Simulation summary

Calculations on a pair made of Sc replacing Hf and a vacant O site in o-HfO₂ in Pca2₁ (charge +2, spin 1/2, on the O site with 3 Hf at a mean 2.10 Å, about C1 symmetry, nucleus: O with 2 Hf at 2.06 to 2.18 Å and 1 Sc at 2.09 Å, 2.73 Å from the atom with the most spin) with HSE06 hybrid DFT (remark: the electron may be partly the host's own) yield a smallest-magnitude principal value of the ¹⁷O hyperfine tensor of 0.11 MHz, a principal component of A(¹⁷O) with the second-largest magnitude of 0.24 MHz, a ¹⁷O principal hyperfine coupling constant (largest in magnitude) of -12.3 MHz and a core contribution to the ¹⁷O Fermi contact term of 3.28 MHz.
With HSE06 hybrid DFT, we obtain for Pd on Al's site in alpha-Al2O3 in R-3c (charge -2, spin 1/2, about C1 symmetry, nucleus: O with 3 Al at 1.80 to 1.92 Å and 1 Pd at 2.30 Å, 2.3 Å from the atom with the most spin) a smallest-magnitude principal value of the ¹⁷O hyperfine tensor of -39.1 MHz, a principal component of A(¹⁷O) with the second-largest magnitude of -39.2 MHz, a ¹⁷O principal hyperfine coupling constant (largest in magnitude) of -69.6 MHz and a core contribution to the ¹⁷O Fermi contact term of 7.45 MHz.